Computed values

AlB2N3 (Cm), at 12 GPa / r²SCAN+rVV10 / longest B bond length in the first coordination shell: 1.469 Å / change in cell volume: -5.854 %